Calculated properties

free pair of neutral oxygen and osmium atoms, spin-polarized (unrestricted), lowest state found by scalar-relativistic r2SCAN -> number of excess majority-spin electrons at a distance of 1.1 Å 0.00, number of excess majority-spin electrons at a distance of 1.2 Å 0.00, number of excess majority-spin electrons at a distance of 1.3 Å 0.00, number of excess majority-spin electrons at a distance of 1.4 Å 0.00, number of excess majority-spin electrons at a distance of 1.5 Å 0.00
free pair of neutral aluminum and rhenium atoms, spin-polarized (unrestricted), lowest state found by scalar-relativistic MP2 (remark: unlike r2SCAN's) -> number of excess majority-spin electrons at a distance of 0.9 Å 2
an isolated pair of neutral Mn and Ge atoms, lowest electronic state found, spin-unrestricted by scalar-relativistic CCSD(T) (remark: less sure, as one determinant describes the pair poorly; unlike r2SCAN's) -> number of excess majority-spin electrons at a distance of 1.4 Å 3
free pair of neutral copper and mercury atoms, spin-polarized (unrestricted), lowest state found by scalar-relativistic Hartree-Fock (remark: unlike r2SCAN's) -> number of excess majority-spin electrons at a distance of 0.45 Å 3, number of excess majority-spin electrons at a distance of 0.9 Å 3, number of excess majority-spin electrons at a distance of 1.1 Å 3, number of excess majority-spin electrons at a distance of 1.2 Å 3
free pair of neutral potassium and cadmium atoms, spin-polarized (unrestricted), lowest state found by scalar-relativistic CCSD(T) (remark: unlike r2SCAN's) -> number of excess majority-spin electrons at a distance of 0.45 Å 3
free pair of neutral iron and tantalum atoms, spin-polarized (unrestricted), lowest state found by scalar-relativistic LDA (remark: unlike r2SCAN's) -> number of excess majority-spin electrons at a distance of 0.4 Å 3, number of excess majority-spin electrons at a distance of 0.7 Å 1
an isolated pair of neutral Co and Ta atoms, lowest electronic state found, spin-unrestricted by scalar-relativistic CCSD(T) (remark: unlike r2SCAN's) -> number of excess majority-spin electrons at a distance of 1.2 Å 2
free pair of neutral ruthenium and barium atoms, spin-polarized (unrestricted), lowest state found by scalar-relativistic LDA (remark: unlike r2SCAN's) -> number of excess majority-spin electrons at a distance of 0.7 Å 2